{"compound": "Pb5Sn2Se7", "space_group": "Immm", "system": "Immm site ordering, fraction of unlike pairs = 29%", "method": "HSE06", "theoretical band gap Eg [eV]": 0.40}
{"compound": "Nb2NiPt", "space_group": "P2/m", "system": "+0.75% equibiaxial strain in (001)", "method": "r2SCAN", "length of lattice vector a [angstrom]": 4.963, "unit-cell edge length b [angstrom]": 2.780, "cell parameter along the c axis [angstrom]": 8.902, "crystal density [g/cm^3]": 11.88, "nearest-neighbor distance averaged over all atoms [angstrom]": 2.661, "shortest bond length from Nb to its first coordination sphere [angstrom]": 2.613}
{"compound": "ordered Hg0.6Zn0.4Te", "space_group": "R3m", "method": "PET-MAD-S 1.6 (machine-learned potential)", "remark": "without LO-TO splitting", "maximum zone-center phonon frequency (no LO-TO splitting) [cm^-1]": 186}
{"compound": "tin dioxide", "space_group": "Pbca", "method": "r2SCAN", "B0 [GPa]": 182, "expt.": "SnO2 (rutile, P42/mnm): bulk modulus 212.3 GPa"}
{"compound": "NaCaHfNbO6", "space_group": "F-43m", "system": "lattice fixed to that of NaSrHfNbO6", "method": "LDA", "theoretical direct band gap [eV]": 2.456}
{"compound": "W2Ir3Co3", "space_group": "P-6m2", "method": "r2SCAN", "crystal density [g/cm^3]": 17.44, "nearest-neighbor distance averaged over all atoms [angstrom]": 2.634, "length of lattice vector a [angstrom]": 5.375, "cell parameter along the c axis [angstrom]": 4.266, "average of the 12 shortest interatomic distances from the W site [angstrom]": 2.664}
{"compound": "Zr3GeP", "space_group": "P-1", "method": "PBEsol", "formation energy [eV atom⁻¹]": -0.93}
{"compound": "Ag8Sn", "space_group": "I4/mmm", "method": "r2SCAN", "cell volume per atom [Å3/atom]": 17.9}
{"compound": "Y4SnSbS2", "space_group": "P2/m", "method": "PBEsol", "formation energy [eV atom⁻¹]": -1.52}
{"compound": "LaAlO", "space_group": "P4/nmm", "system": "(001) plane strained biaxially by +2%, remaining dimensions unchanged", "method": "HSE06", "theoretical band gap Eg [eV]": 0.00}
{"compound": "V2MoO8", "space_group": "P1", "system": "P1 configuration", "method": "r2SCAN", "formation energy [eV atom⁻¹]": -2.33}
{"compound": "ordered Mg0.5Zn0.5Se0.5Te0.5", "space_group": "Cc", "method": "PET-OMAD-S (machine-learned potential)", "remark": "without LO-TO splitting", "maximum zone-center phonon frequency (no LO-TO splitting) [cm^-1]": 281}